First-principles data

| compound | symmetry | theory | remark | ΔEf [eV atom⁻¹] |
|---|---|---|---|---|
| orthorhombic TeSe | P2_12_12_1 | PBEsol | - | 0.08 |
| tetragonal MgAgCu2 | I4/mmm | PBEsol | - | -0.04 |
| trigonal HgZn2S2Se | P3m1 | SCAN+rVV10 | doubtful: it includes the strain energy of another functional's geometry | -0.61 |
| Ti5Ni6Al | Immm | PET-OMat-S (machine-learned potential) | - | -0.43 |
| cubic Ca3PBr3 | Pm-3m | LDA | - | -2.03 |
| cubic ordered TaPtAl0.75In0.25 | P-43m | PBEsol | - | -0.58 |
| triclinic Au4InSi | P-1 | SG4 | doubtful: it includes the strain energy of another functional's geometry | -0.06 |
| NbW3Rh4Ni8 | I4/mmm | HSE06 | - | -0.04 |
| monoclinic ZrMoO5 | C2/c | WC | doubtful: it includes the strain energy of another functional's geometry | -2.56 |
| orthorhombic Ti3RePd10Cu2 | Pmmm | SevenNet-l3i5 (machine-learned potential) | - | -0.33 |
| monoclinic La2ZnO4 | C2/m | PBEsol | - | -2.86 |
| hexagonal MgGdAg | P-62m | HSE06 | not the ground state; doubtful: it includes the strain energy of another functional's geometry | -0.23 |
| Ba2CuZn | P63/mmc | HSE06 | doubtful: it includes the strain energy of another functional's geometry | -0.12 |
| rhombohedral Zr2TiS3Se3 | R3 | r²SCAN+D3(BJ) | - | -1.61 |
| monoclinic HfSnSe2Te2 | C2/m | TM | doubtful: it includes the strain energy of another functional's geometry | -0.67 |
| rhombohedral BaMg2P2O8 | R-3 | HSE06 | - | -2.84 |
| Ru2Sn3Pb | Fmm2 | HSE06 | - | -0.09 |
| tetragonal BaGeAs2 | I-42d | r²SCAN+D3(BJ) | doubtful: it includes the strain energy of another functional's geometry | -0.71 |
| trigonal ordered Cs0.5Rb0.5ZnP | P-3m1 | HSE06 | - | -0.47 |
| orthorhombic Mn6Co5Ni | Immm | PBEsol | - | 0.03 |
| orthorhombic TiRu6Si5 | Cmmm | HSE06 | doubtful: it includes the strain energy of another functional's geometry | -0.93 |
| orthorhombic W2VSnS8 | Imm2 | rVV10 | - | -0.65 |
| rhombohedral ordered Ba2Si0.5Ge0.5 | R-3m | r²SCAN+D3(BJ)-ATM | - | -0.52 |
| orthorhombic W3Mo2Ni | Amm2 | r2SCAN | - | 0.16 |
| Au3Sb2 | P-3m1 | r2SCAN | doubtful: it includes the strain energy of another functional's geometry | 0.04 |
| tetragonal La9Ga4 | I4/m | r2SCAN | - | -0.46 |
| orthorhombic Cu2GeTeSe2 | Cmc2_1 | AM05 | doubtful: it includes the strain energy of another functional's geometry | -0.13 |
| monoclinic Ba2CN2Br2 | C2/m | vdW-DF3-opt2 | - | -1.64 |
| monoclinic Ba2BiSbO6 | C2/m | r²SCAN+D4 | doubtful: it includes the strain energy of another functional's geometry | -2.29 |
| triclinic NiIrCu12 | P-1 | r2SCAN | - | 0.03 |
| orthorhombic SrIr | Pnma | BEEF-vdW | - | -0.29 |
| Ag3TeSe4 | Pmn21 | r2SCAN | - | 0.02 |